{"formula": "ScIn2SbSe2Te4", "case": "sheet", "xc": "PBE", "remark": "doubtful", "ionization potential (IP) [eV]": 5.5}